* MoFeSi [Ama2]: r2SCAN volume per atom 12 Å^3/atom
* RhZrSbSe5 [Pm]: r²SCAN+rVV10 volume per atom 23 Å^3/atom
* TiMo4Ga2 [R-3m]: r2SCAN volume per atom 15 Å^3/atom
* InAl(BO3)2 [C2]: r2SCAN volume per atom 10 Å^3/atom